DFT results

wolframite-type ScTaO4 (space group No. 13), Cd replacing Sc (CdSc), 1 in every 4 substituted; PET-OMat-S+D3(BJ) (machine-learned potential); substitution energy 7.99 eV
Cr3Si-type Nb3Si, Ca replacing Nb (CaNb), 1 in every 24 substituted; DFT (PBEsol); substitution energy 2.38 eV